Simulation summary

crystal  space group  method  formation enthalpy [eV atom⁻¹]
BaSr4Cu2N4  P4/ncc  r2SCAN meta-GGA  -0.61
NaLiMgF4  Imma  r2SCAN meta-GGA  -3.35
PdRh3Se8  C2/m  r2SCAN+rVV10  -0.43
Mn2IrTe6  P-31m  r2SCAN+rVV10  -0.35
PO2F  P212121  r2SCAN+rVV10  -2.36
MgPd14Au  Amm2  r2SCAN meta-GGA  -0.13
K2Cr2SnS6  C2/m  r2SCAN meta-GGA  -1.11
K2Ni2CoO6  C2/m  r2SCAN+U  -1.22
Cu(HSO4)2  P21/c  r2SCAN meta-GGA  -1.21
TaNb12Ir3  Pmmm  r2SCAN meta-GGA  -0.37
Dy2Pt7In16  Cmmm  r2SCAN meta-GGA  -0.65
Cs2LiIr(CN)6  Fm-3m  r2SCAN meta-GGA  -0.32
Y4Ag3Au2  P-3m1  r2SCAN meta-GGA  -0.52
Sr3HgBr8  R-3m  r2SCAN+rVV10  -1.88
MgTiCo2  P4/mmm  r2SCAN meta-GGA  -0.17
ordered VBr1.5Cl0.5  C2/m  r2SCAN+U+rVV10  -1.31